First-principles data

With PBEsol ΔSCF on r2SCAN geometries, we obtain for a nitrogen dopant on an oxygen site complexed with interstitial copper (N_O–Cu_i) in monoclinic HfO2 (space group P21/c) (charge 0, on the O site with 4 Hf at 2.14 to 2.25 Å, atom: Cu with 3 O at 1.90 to 2.40 Å, 1 N at 1.92 Å and 5 Hf at 2.56 to 2.83 Å, part of the defect) (remark: such values missed their lab check, which had only other elements) a Cu 2p core-level binding energy shift relative to substitutional Cu on the Hf site in charge state -3 of 3.02 eV. With r2SCAN, we obtain for an O atom (neighbours Ga at 1.87 Å (which has 4 O), Zn at 1.97 Å (4 O), Ga at 2.05 Å (4 O), Zn at 2.12 Å (4 O); 2.38 Å from the defect) at an O vacancy with one H 2.3 Å away (charge -1; as H on metal; the missing O was bonded to 2 In and 2 Zn; the metals nearest to the vacant site are Zn at 1.6 Å, In at 1.8 Å, Zn at 1.9 Å, In at 2.3 Å and Ga at 3.4 Å) in amorphous InGaZnO4 quenched at 270 K/ps (remark: not checked against measurements; a learned potential made the glass; it may ionize in a larger cell; metals trap two of the electrons, and in HSE06 such forms are almost never as stable as charge +1; without the cell's charged background, about 0.2 eV higher per unit of positive charge; with the core hole its sign may differ) an O 1s binding energy shift in the initial-state approximation, relative to the O mean in the pristine film of 0.23 eV and an O 1s binding energy shift without final-state effects, relative to the same atom in the absence of the defect of -0.60 eV. Calculations on a cluster of 6 Co atoms on α-cristobalite SiO2(101) with 4.9 surface Cl per nm² (lowest-energy geometry found, no chemical reaction with the support) with HSE06+D3(BJ)//r2SCAN+rVV10 (remark: the same calculation in r2SCAN+rVV10 missed its lab check; an atom lies within the surface; includes the cost of raising sunken adatoms to the surface; rests on an intact structure that is metastable against reacting with the surface) yield an energy gain per atom on clustering of isolated adatoms (positive if clustering is favourable) of 1.64 eV. With optB88-vdW//rev-vdW-DF2, we obtain for the reaction CH2F2* → CHF2* + H* on Rh(100) (remark: the same calculation in rev-vdW-DF2 missed its lab check) an activation barrier relative to the adsorbed reactant of 0.62 eV and an apparent activation barrier, referenced to the gas-phase reactant of 0.33 eV. Calculations on a Ga atom (bonded to 4 O at 1.84 to 1.92 Å) in amorphous In-Ga oxide (In:Ga = 1:1) (defect-free, quenched sample 6) with LAK on r2SCAN geometries (remark: such values missed their lab check; a learned potential made the glass) yield a gallium-71 quadrupolar coupling C_Q of -13.4 MHz. Calculations on the elementary step Si2H6_ad → 2 SiH3_ad on Mo(110) with a F precoverage of 7.1 × 10¹⁴ atoms/cm² (surface cell area 1.12 nm²) with harmonic transition-state theory on RPBE//rev-vdW-DF2 (remark: the layer rearranges into a higher form than its reference, and a lower one may exist; an adsorbed state may be short-lived; no saddle, and the path may rise further) yield a base-10 logarithm of the per-site reverse rate constant in s⁻¹ at 300 °C and unit coverages of 13.1. Calculations on a gain peak (mostly the N-H stretch of weakly hydrogen-bonded NH bonded to two Si) in the infrared difference spectrum (after less before, reacting groups only, field normal to the surface, 20 cm-1 line width) of the step N-H* + SiHCl3 → N-SiHCl2* + HCl on β-Si3N4(0001) functionalized with NH2 at 6.0/nm² and NH at 6.0/nm² (cell area 1.5 nm²) with r2SCAN+rVV10 (remark: not checked against measurements; the product may have lower forms) yield an IR intensity gain per cell, expressed as a single line of equal peak height of 13 km/mol. With r2SCAN, we obtain for cleavage through a sheet of Ge on Al sites in the (10-10) plane of AlN (space group P63mc) (wurtzite structure, 1.62 Ge per nm² or 1 per 4 primitive cells of the plane, neutral cell, cut between atomic planes 1.79 Å apart, with Al and N outermost on both sides) a maximum atomic moment m_max in the large-separation limit of rigid cleavage of 0.25 μB. With PBEsol, we obtain for randomly distributed Mo_Al substitutional defects in Al (space group Fm-3m) (defect-to-lattice-site ratio 2.9:100) a typical spacing from one molybdenum atom to the closest other molybdenum atom of 4.35 Å, a typical separation of Mo from its nearest Al neighbour of 2.73 Å and a typical spacing from one aluminum atom to the closest other aluminum atom of 2.80 Å. Calculations on an N atom (in C16H41HfN4; bonded to H, 2 C and Hf) of reacted Hf(NEt2)4 (turned into C16H41HfN4 (with H from the slab, on O)) on amorphous Al2O3 with 7.2 OH per nm² (coverage 0.45 per nm²) with r2SCAN ΔSCF on r2SCAN+rVV10 geometries (remark: its lab check passed, but had no case like this; one small patch, and a learned potential made the glass; the surface is metastable, as it has a lower form; other products may be lower) yield an EB(N 1s) (adsorbate-free surface E_vac = 0, calibrated to one experimental line) of 404.24 eV. Calculations on the etch step H(g) → H (on its neighbour C), with the surface's C-C parted (the first reaction of H• near the C-C back bond of (*C)2(*CF)CF) on fluorine-terminated diamond(100) (2×1), a single F on every dimer atom (1.01 nm² surface cell) with transition-state theory on RPBE//r2SCAN+rVV10 (remark: r2SCAN+rVV10 missed its lab check on barriers; a higher saddle may lie on the way; another bond may react more easily; semilocal DFT tends to lower or remove radicals' barriers) yield a log10 of the rate per vacant site in s⁻¹ for barrier crossing from the gas phase, 1 Torr and 25 °C of -25.9, a log10 of the rate per vacant site in s⁻¹ for barrier crossing from the gas phase, 1 Torr and 250 °C of -12.8 and a log10 of the rate per vacant site in s⁻¹ for barrier crossing from the gas phase, 1 Torr and 600 °C of -5.8. Calculations on the reaction Si-C + CH3OH → Si-OCH3 + H-C of one molecule with one Si-C bond in organosilicate glass (SiCOH) with 25% of its bridges as Si-CH2-Si (Si32C16O48H32 model) (TS for breaking one 1.86 Å Si-C bond singled out for low TS energy, attacked Si center bearing 3 O and 1 C, outgoing C attached to 2 H and 2 Si with its other bonds 110°, 110° and 112° from the one that breaks) with r2SCAN+rVV10 (remark: the glass is a bond-switching model) yield a ν_imag (rest of the glass frozen) of 1076 1/cm, a r(Si_attacked–C_leaving) of 2.32 Å, a Si···O separation of the attacked centre and the guest molecule's O of 1.76 Å, a r(O_mol···H_transferred) of 1.14 Å and a separation between the departing carbon and the hydrogen being transferred of 1.44 Å. With harmonic transition-state theory on optB88-vdW//rev-vdW-DF2, we obtain for the reaction Ru(acac)2(CO)2* → Ru(CH3C(O)CHC(CH2)O)(acac)(CO)2* + H* on Ru(10-15) precovered with 1.2 acac per nm² (1.69 nm² cell, acac: acetylacetonate) (remark: the same calculation in rev-vdW-DF2 missed its lab check on clean surfaces' barriers; any barrier to entering the layer is left out; may be too fast, as any rise to the separated fragments isn't counted) a log10 of the reactive uptake coefficient at 300 °C, excluding site blocking by the layer of 0.0. With TASK, we obtain for substitutional S on the O site near the interface of amorphous HfO2 on monolayer MoS2 (6.0 Å from interface 1 in a-HfO2, coordinated by 3 Hf) (remark: one site in one model; the same calculation in HSE06 missed its lab check) an effective correlation energy U (negative for negative-U behavior), charge state +1 of -1.30 eV. Calculations on the gas-phase reaction Zr(OH)2Cl2 + H2O → Zr(OH)3Cl + HCl with r2SCAN-D4//ωB97X-D3(BJ) (remark: the same calculation in ωB97M-V missed its lab check on transition metals' reaction enthalpies) yield an enthalpy change from reactants to products at 298 K of 32.5 kJ/mol. With rev-vdW-DF2//r2SCAN+rVV10, we obtain for the reaction O-H* + O-Ta(NMe2)4* → (O)2Ta(NMe2)3* + HNMe2 (later ligand exchange; following O-H* + Ta(NMe2)5 → O-Ta(NMe2)4* + HNMe2; the grafted Ta is bonded to one O of the surface) on 2×1-reconstructed silicon (100) surface with each dimer capped by one OH and one H, every OH at the same end along the row (1.18 nm² supercell) (remark: r2SCAN+rVV10 missed its lab check on barriers; may be largely strain) an Ea of 0.35 eV, an activation barrier for the reverse reaction, starting from the adsorbed products of 0.82 eV and an effective barrier with desorption included (largest climb from any state to a later one along the reaction path) of 0.47 eV. With r2SCAN ΔSCF, we obtain for F on O's site next to Si on Y's site in cubic Y2O3 (space group Ia-3) (charge 0, on the Y site with 6 O at 2.25 to 2.33 Å, atom: F with 3 Y at 2.25 to 2.38 Å and 2 O at 2.82 to 2.83 Å, part of the defect) (remark: such values missed their lab check, which had only other elements) a F 1s core-level binding energy shift relative to substitutional F on the O site in charge state +1 of -0.99 eV, an initial-state contribution to the F 1s core-level shift relative to substitutional F on the O site in charge state +1 of -1.06 eV and a core-hole screening contribution to the F 1s binding-energy shift with respect to substitutional F_O with charge +1 of 0.07 eV. Calculations on a lithium dopant on a gallium site complexed with a tin dopant on a gallium site (LiGa–SnGa) in wurtzite GaN (charge -1, Cs symmetry, local vibrational mode: the 5th highest of 9, in a phonon gap) with r2SCAN yield a modal KE fraction (N neighbour, 2.04 Å from defect Li) of 0.40, a fraction of the mode's kinetic energy localized on the defect's Li atom of 0.32, a fraction of the mode's kinetic energy on an N atom 2.00 Å from the defect's Li (larger fraction of 2 such atoms) of 0.06, a fraction of the mode's kinetic energy on an N atom 2.00 Å from the defect's Li (smaller fraction of 2 such atoms) of 0.06 and an angle between the c axis and the displacement of the defect Li atom of 36 °. Calculations on the (V_O + N) complex near the SiO2/4H-SiC interface, polar faces (0.7 Å into a-SiO2 from interface 2 (a-SiO2 on C-face (000-1) 4H-SiC)) with HSE06 (remark: one site in one model; this method missed its lab check) yield a trap energy ET − EV for the +1/0 transition, with EV of 4H-SiC of 0.67 eV and a trap energy ET − EV for the 0/-1 transition, with EV of 4H-SiC of 2.06 eV. With transition-state theory on rev-vdW-DF2//r2SCAN+rVV10, we obtain for the ligand transfer O* + COF2 → O-COF* + F*, which hands F to a top Sn atom (originally bonded to 5 O) on pristine rutile SnO2(110) (1.29 nm² surface cell) (remark: not checked against measurements; a barrierless path may exist; a higher saddle may lie on the way; sensitive to the slab's thickness; the saddle covers only a later part of the step) a log10 of the rate per vacant site in s⁻¹ for barrier crossing from the gas phase, 1 Torr and 350 °C of 4.2, a log10 of the surface reaction rate constant in s⁻¹ at 150 °C, from the adsorbed state of 4.6, a log10 of the surface reaction rate constant in s⁻¹ at 250 °C, from the adsorbed state of 6.1 and a log10 of the surface reaction rate constant in s⁻¹ at 350 °C, from the adsorbed state of 7.2. Calculations on N on O's site next to Y on Zr's site in monoclinic ZrO2 (space group P21/c) (charge +1, spin 1/2, on the O site with 3 Zr at a mean 2.09 Å, about C1 symmetry, nucleus: N with 1 O at 1.38 Å, 2 Zr at 2.17 to 2.28 Å and 1 Y at 3.02 Å, part of the defect and with the most spin) with HSE06 yield a ¹⁴N A-tensor eigenvalue of smallest magnitude of -6.32 MHz, a ¹⁴N A-tensor eigenvalue of intermediate magnitude of -9.17 MHz, a largest-magnitude principal value of the ¹⁴N hyperfine tensor of 112 MHz and a core contribution to A_iso(¹⁴N) of -39.9 MHz. With HSE06-D3(BJ)//r2SCAN+rVV10, we obtain for the reaction Zn* + 2 F* + 2 CH3CN(g) → Zn vacancy + ZnF2(CH3CN)2(g) at a top Zn atom (originally bonded to 5 F) on ZnF2(110) (1.65 nm² surface cell) (remark: not checked against measurements) an overall reaction energy, normalised to the number of atoms removed of 2.51 eV. Calculations on an isolated W adatom on Cu(111) with 0.25 ML of W substituted into the surface layer with RPBE (remark: the same calculation in r2SCAN+rVV10 missed its lab check on metal adatoms; the adatom is metastable, as it's lower once it enters or rearranges the surface; the adatom is partly embedded, or the surface buckles under it; the added element's arrangement is assumed) yield an adsorption energy relative to the free atom (negative = bound) of -5.121 eV. With HSE06, we obtain for oxygen vacancy with incorporated nitrogen near the interface between amorphous Al2O3 and the amorphous InGaZnO4 beneath it (2.4 angstroms inside the InGaZnO4 (amorphous) from interface 1) (remark: one site in one model; the defect moves or rebonds away from this site) a M_tot (spin) for charge state +4 of 1 μB, a distance from the N atom to its nearest bonded neighbor, O, in the +4 charge state of 1.312 Å, an IAO partial charge on N (charge state +4) of 0.13 e and a max. Hirshfeld spin per atom (N, q = +4) of 0.51 μB. Calculations on H2O adsorbed on Al-terminated D023-ZrAl3(110) with detailed balance with unit sticking on r2SCAN+rVV10//rev-vdW-DF2 (remark: the same calculation in rev-vdW-DF2 missed its lab check on binding energies) yield a log10(k_des/s⁻¹) at 200 °C of 8.6, a log10(k_des/s⁻¹) at 300 °C of 9.7 and a log10(k_des/s⁻¹) at 400 °C of 10.4. With PBEsol on rescaled r2SCAN geometries, we obtain for a free-standing 1.01 nm diameter [0001] nanowire of NbSi2 (space group P6222) (36 atoms per repeat, as Nb12Si24, 300 K, current along the wire) (remark: not checked against measurements; partly reconstructed from the ideal cut; functionals differ widely on its moments; its moments gain little, and may vanish with more k-points) a ballistic Landauer conductance of 3.37 G₀, a G_ballistic/A of 0.329 ×10¹⁵ S/m², a ratio of ballistic conductance per cross-sectional area to that of the bulk of 0.937 and a conductivity relative to bulk at the same constant relaxation time of 0.312. Calculations on a (110) superlattice of perovskite BaTiO3 and BaSnO3 (3 and 1 cation planes in turn, stress-free, space group Pmm2, pseudocubic axes a ≤ b, single domain at 0 K and fixed strain) with LDA (remark: the same calculation in r2SCAN+rVV10 missed its lab check; the cell is polar, so this may be a frozen ferroelectric's response) yield a finite-field dielectric constant along the stacking direction between ±1 MV/cm of 60.5, an induced polarization P_ind (1 MV/cm, E ⊥ layers) of 5.26 μC/cm² and a stored energy density at an out-of-plane field of 1 MV/cm of 2.60 J/cm³. With HSE06 on r2SCAN geometries, we obtain for a Zn atom (bonded to 4 O; to 5 O without the defect; 2.35 Å from the defect) at an O vacancy (charge +2; the missing O was bonded to 3 Ga and 1 Zn; nearest metals Ga at 2.1 Å, Ga at 2.3 Å, Ga at 2.3 Å, Zn at 2.4 Å and Ga at 3.0 Å) in amorphous In-Ga-Zn oxide (In:Ga:Zn = 1:3:2) (remark: such values missed their lab check; a learned potential made the glass) a ⁶⁷Zn quadrupole coupling constant (C_Q) of 19.4 MHz. With r2SCAN+rVV10, we obtain for a slab model of the monoclinic Hf0.5Zr0.5O2 (-111) surface (P21/c, free-standing, 6 cation layers) (layered Hf/Zr ordering, 2 adsorbed H2O per face, 44 Å² surface cell) (remark: not checked against measurements; sensitive to the arrangement of H; the k-mesh can miss a band edge) an electron affinity from the bulk band edge for the surface with the higher vacuum level of 2.33 eV and an electron affinity from the bulk CBM at the surface with the lower vacuum level of 2.29 eV. Calculations on F_O in amorphous In-Ga oxide (In:Ga = 1:5) (8-site average, each replaced O having 3 Ga neighbours) with HSE06 (remark: a learned potential made the glass; not checked against measurements; some of its traps are shallow in r2SCAN, and may ionise in a larger cell) yield a (+/-) level's depth below the conduction band minimum of -0.44 eV. With r2SCAN+rVV10, we obtain for the reaction Hf-O + HBr → Hf-Br + H-O of one molecule with one Hf-O bond in vitreous HfAl2O5 (at one 2.04 Å bond picked for a low transition state and for a low product, with the attacked Hf bonded to 7 O, and the leaving O to 3 Hf at angles of 99° and 111° to the bond, in the product) (remark: a learned potential made the glass; other bonds change too; the molecule falls apart with no barrier) a q_Bader(attacked Hf) of 2.58 e, a leaving O Bader charge of -1.43 e, a Bader charge on the Br atom of the molecule of -0.65 e and a net atomic charge of the transferred H from Bader analysis of 0.62 e. Calculations on a carbon dopant on an oxygen site complexed with a tin dopant on a gallium site (CO–SnGa) in β-Ga2O3 (charge +1, on the O site with 3 Ga at 1.84 to 1.94 Å and the Ga site with 6 O at 1.94 to 2.07 Å, atom: C with 1 O at 1.58 Å, 2 Ga at 1.94 Å and 1 Sn at 2.09 Å, part of the defect) with r2SCAN ΔSCF (remark: such values missed their lab check; less sure, as charge may have moved towards the hole) yield a C 1s core-level shift with respect to the carbon interstitial in the +4 charge state of -7.65 eV and a final-state contribution to the C 1s core-level shift relative to interstitial C in charge state +4 of -0.97 eV.